Simulation summary

## CpH adsorbed on bare CoSi2(111), ending in a Si-Co-Si trilayer, coverage 0.91 per nm², intact
vdW-DF2 results
remark: the slab relaxes otherwise than in r2SCAN+rVV10; may include a relaxation of the slab itself
shortest bond from adsorbate C to surface Si: 2.02 Å

## bare (101) surface of anatase TiO₂, ordered monolayer of the phosphonic acid C10H6F17O3P (R-PO(OH)2 → RPO3H* + H*, R = 1H,1H,2H,2H-perfluorodecyl, H* on a surface anion)
BEEF-vdW on rev-vdW-DF2 geometries results
remark: this kind of calculation missed its lab check
packing density with the lowest energy per molecule (out of 2.07, 2.58 and 3.45): 3.45 molecules/nm²

## an isolated pair of neutral Xe and Tl atoms, lowest electronic state found, classical scattering by the repulsive part of the potential, Tl striking Xe at rest, by laboratory energy
scalar-relativistic r²SCAN results
remark: not checked against measurements
nuclear stopping cross section (at 256 eV): 768 eV Å²
nuclear stopping cross section (at 767 eV): 1480 eV Å²
nuclear stopping cross section (at 2557 eV): 2870 eV Å²
nuclear stopping cross section (at 7670 eV): 4790 eV Å²

## α-cristobalite SiO2(101) with 4.9 single silanols per nm², C atom (in C9H23Al2O2; bonded to 3 H and Al; one of 3 alike) of the adsorbed product of the step O-SiMe3* + [AlMe2(OiPr)]2 → O-Al2Me3(OiPr)2* + SiMe4 (earlier: SiMe3(NMe2) binds at O-H and loses NMe2 as HNMe2), coverage 0.61 per nm²
r²SCAN ΔSCF on r²SCAN+rVV10 geometries results
remark: not checked against measurements; the product may have lower forms
core-level C 1s binding-energy shift (relative to C bonded to 3 H and Al in gaseous [AlMe2(OiPr)]2): 0.02 eV
initial-state part of the C 1s shift (relative to C bonded to 3 H and Al in gaseous [AlMe2(OiPr)]2): 0.74 eV
final-state (screening) part of the C 1s shift (relative to C bonded to 3 H and Al in gaseous [AlMe2(OiPr)]2): -0.72 eV